* KGaCr2O8 (C2/m), (001) surface plane, top layer half a plane of K, then O, from the bulk band edges: r²SCAN ionization potential 5.87 eV
* CaMgP2O7 (calcium magnesium diphosphate) (P-1), (001) surface plane, top layer 2 O, then O, from the bulk band edges: HSE06 ionization potential 8.64 eV
* MgFeAlO4 (P4_122), (100) surface plane, top layer half a plane of Fe, then 2 O, from the bulk band edges: r2SCAN+U ionization potential 5.97 eV
* Sr2YOsO6 (P2_1/c), (010) surface plane, top layer O, then O and Sr, from the bulk band edges: r²SCAN ionization potential 4.70 eV
* AgTiF6 (P-1), (10-1) surface plane, top layer half a plane of Ag, then F, from the bulk band edges: HSE06 ionization potential 10.10 eV
* chalcopyrite BeSiP2, (001) surface plane, top layer half a plane of P, then BeSi, from the bulk band edges: r²SCAN ionization potential 6.04 eV
* MgV2O6 (magnesium metavanadate) (C2/c), (100) surface plane, top layer O, then O, V and O, from the bulk band edges: HSE06 ionization potential 10.51 eV
* CaTi2O5 (Pbam), (111) surface plane, top layer Ca, then 2 O, from the bulk band edges: HSE06 ionization potential 7.31 eV
* Fe(IO3)3 (ferric iodate) (P6_3), (10-10) surface plane, top layer O, then O, I and O, from the bulk band edges: r²SCAN ionization potential 8.10 eV
* Be2SnSiAs4 (I-4), (110) surface plane, top layer As, then BeSi, from the bulk band edges: HSE06 ionization potential 5.48 eV
* ordered Mg0.2Hg0.8S (I-4m2), (001) surface plane, top layer half a plane of Hg, then S and Mg, from the bulk band edges: HSE06 ionization potential 6.09 eV
* PrPS4 (I4_1/acd), (101) surface plane, top layer 3 S, then 2 S, from the bulk band edges: HSE06 (remark: 4f levels left out) ionization potential 6.57 eV
* Cu3Sn(PO4)4 (Pm), (010) surface plane, top layer 2 O, then Cu2P2O4, from the bulk band edges: r²SCAN ionization potential 8.22 eV
* PKU-5 (Al4B6O15), (10-10) surface, ending in O over B (out of BO2), O, BO (out of B4O4) and O, from the bulk band edges: r²SCAN ionization potential 8.58 eV
* Li3SrMnN3 (R-3), (10-14) surface plane, top layer Li (out of LiN), then N (out of LiN) and Li, from the bulk band edges: HSE06 ionization potential 3.67 eV
* AgSiF5 (C2/c), (110) surface plane, top layer Ag, then F, from the bulk band edges: HSE06 ionization potential 8.71 eV